Task: estimate the HSE06 result for orthorhombic MoHfTaC3 (space group Imm2).
Answer: V/N 11.1 Å3/atom